Q: What does DFT-PBEsol give for titanium replacing niobium at the pure screw (1/2)⟨111⟩ dislocation in niobium metal (#229) (slip vector 1/2⟨111⟩, line sense along ⟨111⟩, one defect per 8.5 Å of dislocation length)?
A: The shortest bond length of Ti at the dislocation core is 2.73 Å, the Löwdin atomic charge of Ti at the dislocation core is 0.37 e, the distance from the dislocation core center to the most stable site is 1.4 Å and the Voronoi excess volume of its most favourable core site before segregation is 2.8 %.

Q: What does DFT-r2SCAN give for an extra Ti atom in silicon-rich hydrogenated amorphous silicon nitride (SiN:H) with 13% H (charge +4, mean over cells' lowest sites) (remark: this method missed its lab check; the glass is a bond-switching model; charge or spin leaves the guest in some cells; an electronic state is unsure; the guest binds to a flaw of the glass in some cells)?
A: The dNN of Ti is 1.79 Å.